formula, system, method, remark, enthalpy at 298 K relative to the separated reactants [kJ/mol]
product complex of the gas-phase protolysis Ti(N(CH3)2)4 + (CH3)3CNH2 → Ti((CH3)3CNH)(N(CH3)2)3 + HN(CH3)2, singlet, ωB97M-V//ωB97X-D3(BJ), not checked against measurements, -31.6
encounter complex of Ta(CH3)3Cl2 and SiHCl preceding the gas-phase insertion that yields Ta(SiHCl2)(CH3)3Cl, singlet, PW6B95-D3(BJ)//ωB97X-D3(BJ), not checked against measurements, -85.5
the product complex of the gas-phase protolysis Ni(EtCp)2 + CH3OH → Ni(CH3O)(EtCp) + EtCpH, triplet; EtCpH: 1-ethylcyclopentadiene, PW6B95-D3(BJ)//ωB97X-D3(BJ), not checked against measurements, 57.2
reactant complex of the gas-phase protolysis Ir(Me-amd)(CO)2 + HCl → IrCl(CO)2 + HMe-amd, "singlet; HMe-amd: N,N'-dimethylacetamidine, Me-amd: N,N'-dimethylacetamidinate", r2SCAN-D4//ωB97X-D3(BJ), not checked against measurements, -40.9